w-AlN, osmium dopant on an aluminum site (Os(Al)), charge -1, spin 1, about C3v symmetry, nucleus: N with 3 Al at 1.87 Å and 1 Os at 2.17 Å, 2.17 Å from the atom with the most spin
functional: HSE06
isotropic ¹⁴N hfcc: -1.11 MHz
¹⁴N anisotropic hyperfine constant b (A∥ = a + 2b): -0.47 MHz
e²Qq/h (¹⁴N): 1.94 MHz
EFG asymmetry (Vxx − Vyy)/Vzz: 0.00
Voronoi atomic spin population ρ: 0.027 electrons
net s-electron spin within the atom's projector augmented-wave sphere: -0.001 electrons

hexagonal GaN, scandium-vacancy pair (Sc(Ga)–V(N)), charge +2, spin 1/2, about Cs symmetry, nucleus: N with 4 Ga at 1.90 to 1.98 Å, 3.73 Å from the atom with the most spin, mean of 4 alike
functional: PBEsol on HSE06 geometries
isotropic ¹⁴N hfcc: 5.85 MHz
¹⁴N anisotropic hyperfine constant b (A∥ = a + 2b): 1.68 MHz
e²Qq/h (¹⁴N): 0.66 MHz
Voronoi atomic spin population ρ: 0.034 electrons